| Formula | Symmetry | Case | Theory | Remark | Result |
|---|---|---|---|---|---|
| V3P | Pm-3n | Se(P), 1 of 8 replaced | GAM | - | electronic density of states near the Fermi level (within about 0.4 eV) 0.693 states/eV per atom |
| tantalum(IV) sulfide | R-3m | In(Ta), with 14.3% indium | rVV10 | doubtful: the cells may differ in a second way, such as a distortion that only some of them made, so their differences needn't come from the stated change | electronic density of states near the Fermi level (within about 0.4 eV) 0.391 states/eV per atom |
| PtRhIr2 | P4/mmm | - | BEEF-vdW | - | electronic density of states near the Fermi level (within about 0.4 eV) 1.350 states/eV per atom |
| Sn3Pt2 | P6_3/mmc | Ni(Sn) (10-fold site), with 16.7% nickel | r²SCAN | - | electronic density of states near the Fermi level (within about 0.4 eV) 0.425 states/eV per atom; spin polarisation of the electronic states near the Fermi level -20.24 %; total spin magnetic moment of the cell 1.175 μ_B; maximum spin magnetic moment on a single atom 0.941 μ_B |
| Mo3W2Ta3P8 | Pm | neutral V(P) (site 8 of 8), supercell of 32 atoms | GGA-PBEsol | - | electronic density of states near the Fermi level (within about 0.4 eV) 0.453 states/eV per atom |
| Ru2Ba6N6O | R-3 | - | GGA-PBEsol | - | electronic density of states near the Fermi level (within about 0.4 eV) 0.528 states/eV per atom; spin polarisation of the electronic states near the Fermi level 1.25 %; maximum spin magnetic moment on a single atom 0.462 μ_B |
| InNiPdMg | F-43m | Cu(Pd), with 25% copper | SCAN | - | electronic density of states near the Fermi level (within about 0.4 eV) 0.475 states/eV per atom |
| aluminium diboride | P6/mmm | Au(Al), 1 of 24 replaced | r2SCAN+SOC | - | electronic density of states near the Fermi level (within about 0.4 eV) 0.130 states/eV per atom |
| Ga4ZnIr3Ca2 | P-4m2 | Hg(Ga) (site 2 of 3), 1 of 16 replaced | r²SCAN | - | electronic density of states near the Fermi level (within about 0.4 eV) 0.429 states/eV per atom |
| ordered Ge0.5Si3.5C | Cm | - | vdW-DF-cx | - | electronic density of states near the Fermi level (within about 0.4 eV) 0.093 states/eV per atom |
| Sn3Cu2Au | P-3m1 | - | HSE | - | electronic density of states near the Fermi level (within about 0.4 eV) 0.267 states/eV per atom |
| FeCo2PtN | P4/mmm | neutral Fe-on-Pt antisite, 30-atom cell | r²SCAN | - | electronic density of states near the Fermi level (within about 0.4 eV) 0.551 states/eV per atom; spin polarisation of the electronic states near the Fermi level -66.36 %; total spin magnetic moment of the cell 41.84 μ_B; maximum spin magnetic moment on a single atom 3.178 μ_B |